DFT results

We ran HSE12s on YSc2S3(11-20) surface (P-3m1, No. 164) (7.4 Å slab) and found that its calculated VBM–CBM gap is 0.00 eV.
When BaPt4B4 (I4/m, No. 87) is calculated with DFT (r2SCAN), the near-Fermi-level density of states (DOS, window half-width ≈ 0.4 eV) is 0.217 states/eV per atom.
We ran r²SCAN+rVV10 on Mg2AgGaSe4 (I-42m) (remark: doubtful) and found that its hole effective mass (harmonic mean over directions) is 0.570 m_0.
When the point defect V(Sn)[0] (12-fold site) in Sr3In8Sn3 (C2/m, No. 12) (relative to the pure elements, supercell of 28 atoms) is calculated with SOGGA (remark: doubtful: it includes the strain energy of another functional's geometry), the ΔEf is 0.86 eV.